First-principles data

compound, symmetry, system, functional, remark, result
Nb8AsP7, Cmm2, under an applied pressure of 6 GPa, r2SCAN meta-GGA, -, lattice constant a 6.646 Å; lattice constant b 6.668 Å; lattice constant c 11.33 Å; density 6.846 g/cm³; mean distance to the nearest neighbour 2.518 Å; shortest distance from P to its first shell of neighbours 2.510 Å
ZnCd3SSe2Te, Cm, -, Stillinger-Weber (force field), without LO-TO splitting, top optical phonon 407 cm⁻¹
YHfAu4, P4/mmm, -, PET-OMAD-S (machine-learned potential), -, volume 19.0 Å³ per atom
SrCaZn, P4/nmm, -, DFT (PBEsol), -, density of states within about 0.2 eV of the Fermi level 1.211 states/eV per atom; shear modulus (Hill average) 8.63 GPa; Young's modulus (Hill average) 23.01 GPa; elastic constant C11 29.04 GPa; elastic constant C12 21.86 GPa; elastic constant C13 16.58 GPa
K2InCl5, C2, -, HSE06 hybrid DFT, -, computed band gap 5.01 eV
Nb6IrPd, I4/mmm, -, r2SCAN meta-GGA, -, density of states within about 0.2 eV of the Fermi level 0.992 states/eV per atom
ZrNbGaC, P63mc, -, HSE06 hybrid DFT, -, energy of formation -0.79 eV per atom
MgCd2HgTe4, P3m1, -, DFT (PBEsol), -, lowest optical phonon at the zone centre (negative if imaginary) 20.54 cm⁻¹; mean lattice thermal conductivity at 300 K 2.277 W/(m K); lattice thermal conductivity across the c axis at 300 K 2.503 W/(m K); mean lattice thermal conductivity at 300 K with a single isotope of each element 2.303 W/(m K)
NiAgAl2, Fm-3m, -, rSCAN, -, volume 13.8 Å³ per atom
HfNb5, Cmmm, under an applied pressure of 7.5 GPa, HSE06 hybrid DFT, -, computed band gap 0.00 eV
In3Al2P5, I-4m2, biaxially strained by +2% in the (001) plane, DFT (PBEsol), -, "energy relative to the unstrained cell 5.642 meV/atom; mean in-plane stress, positive in tension 1.905 GPa"
V2TaSn, Cmcm, biaxially strained by -2.25% in the (001) plane, DFT (PBEsol), -, lowest optical phonon at the zone centre (negative if imaginary) 85.80 cm⁻¹
Hf2AlC, R3m, at the lattice parameters of Hf2GaC, DFT (PBEsol), without LO-TO splitting, top optical phonon 621 cm⁻¹
RbAsCl3F, P1, biaxially strained by -3% in the (001) plane, DFT (PBEsol), doubtful, computed band gap 3.53 eV
RbLi2SeCl, I4mm, -, vdW-DF2, -, elastic constant C33 34.06 GPa; elastic constant C44 6.91 GPa; Poisson's ratio (Hill average) 0.284
HfPdSi, P-6m2, -, r2SCAN meta-GGA, -, energy of formation -0.83 eV per atom
In2Al3GaP6, P1, -, DFT-LDA, -, mean electron mass 0.35 electron masses
Cd3In2GaAs3S3, Cm, -, r2SCAN meta-GGA, -, mean electron mass 0.06 electron masses
PbZn4S2Se3, R3m, -, r2SCAN meta-GGA, -, volume 24.1 Å³ per atom
TaNb5N6, R32, -, DFT-LDA, doubtful: it includes the strain energy of another functional's geometry, energy of formation -1.57 eV per atom
Ta2CrCo, Fm-3m, -, LAK, -, energy of formation 0.00 eV per atom
Pt3Ni2Cu, P4/mmm, -, r2SCAN meta-GGA, -, computed band gap 0.00 eV
FeCo2PdN, P4/mmm, +2.25% shear strain between [110] and [001], HSE06 hybrid DFT, -, net moment 1.42 μB per atom
Zr2ZnN, P63/mmc, -, MACE-MPA-0 (machine-learned potential), -, volume 16.2 Å³ per atom